L21 MnRh2Ge was studied in r2SCAN, where its maximum on-site magnetic moment equals 3.87 μB, its saturation magnetic polarisation J_s equals 1.06 T, its abs(P(E_F)) equals 83 % and its energy of the lowest non-ferromagnetic order relative to the ferromagnetic state equals 144 meV per magnetic atom. Experimentally, it has a saturation moment per atom of 1.07 μB (L21, spontaneous magnetisation at 4.2 or 5 K).
MoBO3 in R-3c, No. 167 was studied in r2SCAN+U, where its maximum on-site magnetic moment equals 1.82 μB, its saturation magnetic polarisation J_s equals 0.00 T and its energy of the lowest non-ferromagnetic order relative to the ferromagnetic state equals -9 meV per magnetic atom.
Sr2IrO5 in Pnma was studied in r2SCAN, where its maximum on-site magnetic moment equals 1.03 μB, its saturation magnetic polarisation J_s equals 0.00 T and its energy of the lowest non-ferromagnetic order relative to the ferromagnetic state equals -53 meV per magnetic atom.
ThCu2O4 in I41/a, No. 88 was studied in r2SCAN+U, where its maximum on-site magnetic moment equals 0.65 μB, its saturation magnetic polarisation J_s equals 0.00 T and its energy of the lowest non-ferromagnetic order relative to the ferromagnetic state equals -8 meV per magnetic atom.